Simulation summary

We ran B3LYP-D4/C-PCM with 12 explicit outer waters on [Mo(OH)5(H2O)]- in aqueous media (octahedral structure, 2S + 1 = 3) and found that its mean bond length from Mo to hydroxide is 2.020 Å, its mean bond length from Mo to water is 2.242 Å, its mean number of hydrogen bonds donated to the outer waters is 5.5 and its mean number of hydrogen bonds accepted from the outer waters is 7.